Calculated properties

HfZr2TiS8 (space group P2), sheet, 2 layers by DFT-LDA -> electron affinity 5.78 eV
CrCuAl2 (space group P4/mmm, tetragonal), neutral copper antisite on the aluminum site, 32-atom cell by DFT-LDA -> density of states within about 0.4 eV of the Fermi level 0.557 states/eV per atom, spin polarisation near the Fermi level 7.68 %, net spin moment of the cell 15.51 μB, largest spin moment on one atom 2.208 μB
InGa4P4As (space group R3m, rhombohedral) by PET-OMat-S+D3(BJ) (machine-learned potential) -> volume 21.8 Å³ per atom
Y2HfP3(110) (space group I4/mmm, tetragonal), 13.6 Å film by DFT (PBEsol) -> work function 3.56 eV
InSiTe3 (space group P-31m, trigonal), boron at the silicon position, 1 in 6 by r2SCAN+rVV10 -> calculated widest gap near the Fermi level 0.616 eV, calculated gap between filled and empty levels 0.000 eV
W3Mo2Ni(010) (space group Amm2, orthorhombic), 9.7 Å film by DFT (PBEsol) -> surface energy 3.39 J/m²
SnSi7C2 (space group Cm, monoclinic) by r2SCAN meta-GGA -> calculated band gap 0.00 eV
Pb7SSe2Te4 (space group P1, triclinic), neutral sulfur antisite on the lead site (site 1 of 7), 28-atom cell by HSE12s -> calculated widest gap near the Fermi level 0.803 eV, calculated gap between filled and empty levels 0.803 eV
FeRhPd (space group P4/nmm), (110) surface, 3.8 Å film by HSE06 hybrid DFT -> spin polarisation near the Fermi level -26.29 %, largest spin moment on one atom 3.667 μB
HfPdSi2(010) (space group Pmc2_1, orthorhombic), 13.9 Å film by r2SCAN meta-GGA -> work function 3.42 eV
TiCrMnAl(110) (space group F-43m, cubic), 6.3 Å film by DFT-LDA -> magnetic moment 1.14 μB per atom
Co8Si (space group I4/mmm, tetragonal) by r2SCAN meta-GGA -> density of states within about 0.2 eV of the Fermi level 0.663 states/eV per atom, spin polarisation near the Fermi level -58.69 %, largest spin moment on one atom 1.834 μB
Ba2Cu2HfS5 (space group C2/m, monoclinic), neutral sulfur vacancy defect (next to 2 Cu), 30-atom cell, from the pure elements by r2SCAN+D3(BJ) -> formation energy 3.99 eV
Fe2Ni3Cu (space group P4/mmm, tetragonal) by DFT (PBEsol) -> lowest optical phonon at the zone centre (negative if imaginary) 113.3 cm⁻¹
Ti2GeO6(001) (space group P4_2/mnm, tetragonal), 4.4 Å film by HISS -> ionization energy 6.59 eV
Ge5Si11 (space group Cm, monoclinic), boron at the silicon position (site 11 of 11), 1 in 22 by r2SCAN meta-GGA -> lattice constant a 25.37 Å, lattice constant b 3.844 Å, lattice constant c 6.692 Å, mean distance from the doped site to its 4 nearest neighbours 2.112 Å, change in volume per atom -2.690 %
Sr4CaO5(001) (space group I4/m, tetragonal), 5.1 Å film by HSE06 hybrid DFT -> mean distance to the nearest neighbour 2.399 Å, distance between the film's outermost nuclei 2.561 Å, shortest distance between two atoms 2.277 Å
MoMn2Ga (space group P4/mmm), (110) surface, 4.2 Å film by DFT (PBEsol) (remark: doubtful) -> density of states within about 0.2 eV of the Fermi level 0.633 states/eV per atom, spin polarisation near the Fermi level -24.77 %, largest spin moment on one atom 1.937 μB
MoCuAl4 (space group P4/mmm), (101) surface, 10.1 Å film by r2SCAN meta-GGA -> work function 4.41 eV
MnCoB2 (space group Pmc2_1, orthorhombic) by DFT (PBEsol) -> density of states within about 0.4 eV of the Fermi level 0.714 states/eV per atom, spin polarisation near the Fermi level -28.81 %, largest spin moment on one atom 1.559 μB
In4PAs3 (space group Pm), S substituting for P, 1 in 4 by rev-vdW-DF2 (remark: doubtful: it includes the strain energy of another functional's geometry) -> substitution energy -0.47 eV
Y4Ni2Si3Ge (space group Cm, monoclinic) by DFT (PBEsol) -> density 5.619 g/cm³, mean distance to the nearest neighbour 2.587 Å, lattice constant a 10.20 Å, lattice constant b 4.152 Å, lattice constant c 9.971 Å, β of the conventional cell 118.1 °
stannite Cu2ZnSiTe4 (space group I-42m, tetragonal), iridium at the zinc position, 1 in 4 by r2SCAN meta-GGA (remark: doubtful) -> substitution energy 2.15 eV
BaRu2O8(110) (space group C2/m, monoclinic), 4.7 Å film by DFT (PBEsol) -> calculated band gap 0.00 eV
NbFe4B2, (100) film, about 8 Å thick (on the ordered crystal's own axes), with Co for the outermost Fe by HSE06 hybrid DFT -> density of states within about 0.2 eV of the Fermi level 0.328 states/eV per atom, spin polarisation near the Fermi level 0.04 %, largest spin moment on one atom 2.776 μB
Mg4Te3Se (space group Pm-3m, cubic) by AM05 (remark: doubtful: it includes the strain energy of another functional's geometry) -> energy of mixing from MgSe and MgTe in the Fm-3m structure 36.55 meV/atom
LaCoGeN (space group P4/nmm) by DFT (PBEsol) -> volume 15.5 Å³ per atom
Fe6Ge2P (space group P-62m, hexagonal), neutral germanium vacancy defect, 27-atom cell, from the pure elements by HSE06 hybrid DFT (remark: doubtful: it includes the strain energy of another functional's geometry) -> formation energy -0.05 eV
NaMg2InSe4 (space group I-42m), (100) surface, 9.4 Å film by PBEsol+D3 (remark: doubtful: it includes the strain energy of another functional's geometry) -> surface energy 0.80 J/m²
Rb2AgFeF6 (space group Fm-3m, cubic), mercury at the silver position, 1 in 4 by revTPSS (remark: not the ground state) -> largest spin moment on one atom 4.127 μB
Zr3AlC2 MAX phase, sulfur at the carbon position, 1 in 12 by DFT-LDA -> density of states within about 0.4 eV of the Fermi level 0.320 states/eV per atom
CsAgTeCl6(11-20) (space group P312, trigonal), 6.9 Å film by DFT-LDA -> ionization energy 6.66 eV